Q: What does r²SCAN+rVV10 give for Cu2Ba3Rb2Sb2S10 in C2/m?
A: The root-mean-square displacement of Rb along one axis at 298 K is 0.150 angstrom, the root-mean-square displacement of Ba along one axis at 298 K is 0.123 angstrom, the root-mean-square displacement of Cu along one axis at 298 K is 0.141 angstrom, the root-mean-square displacement of Sb along one axis at 298 K is 0.110 angstrom and the root-mean-square displacement of S along one axis at 298 K is 0.128 angstrom.

Q: What does r²SCAN give for BeSiAsP in I212121?
A: The root-mean-square displacement of Be along one axis at 298 K is 0.088 angstrom, the root-mean-square displacement of Si along one axis at 298 K is 0.074 angstrom, the root-mean-square displacement of As along one axis at 298 K is 0.073 angstrom and the root-mean-square displacement of P along one axis at 298 K is 0.074 angstrom.

Q: What does r²SCAN give for Co2BaGe2 in I4/mmm?
A: The root-mean-square displacement of Ba along one axis at 298 K is 0.095 angstrom, the root-mean-square displacement of Co along one axis at 298 K is 0.090 angstrom and the root-mean-square displacement of Ge along one axis at 298 K is 0.091 angstrom.

Task: estimate the r²SCAN result for V2SnSrO8 in C2/c.
Answer: root-mean-square displacement of Sr along one axis at 298 K 0.107 angstrom, root-mean-square displacement of Sn along one axis at 298 K 0.076 angstrom, root-mean-square displacement of V along one axis at 298 K 0.080 angstrom and root-mean-square displacement of O along one axis at 298 K 0.107 angstrom